r²SCAN+rVV10 predicts that C4H6ClNO6S2 [P2_12_12_1, No. 19] has a main component V_zz of the EFG tensor at N of -9.70 ×10²¹ V/m², an EFG asymmetry parameter η at the N site of 0.09, a size of the N NMR quadrupolar coupling C_Q of 4.79 MHz, a highest NQR transition frequency for N of 3.71 MHz, a main component V_zz of the EFG tensor at Cl of 31.3 ×10²¹ V/m² and an EFG asymmetry parameter η at the Cl site of 0.34.
r²SCAN+U predicts that AcFeSbO6 [P-31c, No. 163] has a main component V_zz of the EFG tensor at Fe of -1.36 ×10²¹ V/m², an EFG asymmetry parameter η at the Fe site of 0.48, a main component V_zz of the EFG tensor at Ac of -26.2 ×10²¹ V/m², an EFG asymmetry parameter η at the Ac site of 0.28, a main component V_zz of the EFG tensor at Sb of 6.69 ×10²¹ V/m² and an EFG asymmetry parameter η at the Sb site of 0.60.
DFT (r2SCAN) predicts that CuGaGeS4 [I-4, No. 82] has a main component V_zz of the EFG tensor at S of -13.0 ×10²¹ V/m², an EFG asymmetry parameter η at the S site of 0.95, a size of the S NMR quadrupolar coupling C_Q of 21.8 MHz and a highest NQR transition frequency for S of 12.4 MHz.
DFT (r2SCAN) predicts that LaRh2Zn3 [P6/mmm, No. 191] has a main component V_zz of the EFG tensor at La of 24.8 ×10²¹ V/m², an EFG asymmetry parameter η at the La site of 0.00, a size of the La NMR quadrupolar coupling C_Q of 123 MHz, a highest NQR transition frequency for La of 26.5 MHz, a main component V_zz of the EFG tensor at Rh of 2.30 ×10²¹ V/m² and an EFG asymmetry parameter η at the Rh site of 0.00.
DFT (r2SCAN) predicts that ordered Ba0.5Sr0.5CuSeF [P4mm, No. 99] has a main component V_zz of the EFG tensor at Ba of -2.87 ×10²¹ V/m², an EFG asymmetry parameter η at the Ba site of 0.00, a size of the Ba NMR quadrupolar coupling C_Q of 16.4 MHz, a highest NQR transition frequency for Ba of 8.20 MHz, a main component V_zz of the EFG tensor at Sr of 2.00 ×10²¹ V/m² and an EFG asymmetry parameter η at the Sr site of 0.00.
DFT (r2SCAN) predicts that Co3MnTe4 [P-43m, No. 215] has a main component V_zz of the EFG tensor at Co of -2.39 ×10²¹ V/m², an EFG asymmetry parameter η at the Co site of 0.18, a size of the Co NMR quadrupolar coupling C_Q of 24.2 MHz, a highest NQR transition frequency for Co of 5.18 MHz, a main component V_zz of the EFG tensor at Mn of 0.81 ×10²¹ V/m² and an EFG asymmetry parameter η at the Mn site of 0.97.
DFT (r2SCAN) gives Sr2CmOsO6 [P2_1/c, No. 14] a main component V_zz of the EFG tensor at Sr of -4.66 ×10²¹ V/m², an EFG asymmetry parameter η at the Sr site of 0.27, a size of the Sr NMR quadrupolar coupling C_Q of 34.4 MHz and a highest NQR transition frequency for Sr of 5.70 MHz.
DFT (r2SCAN) predicts that Y2MnInC [P4/mmm, No. 123] has a main component V_zz of the EFG tensor at In of -2.79 ×10²¹ V/m², an EFG asymmetry parameter η at the In site of 0.00, a size of the In NMR quadrupolar coupling C_Q of 52.2 MHz, a highest NQR transition frequency for In of 8.69 MHz, a main component V_zz of the EFG tensor at C of -0.36 ×10²¹ V/m² and an EFG asymmetry parameter η at the C site of 0.00.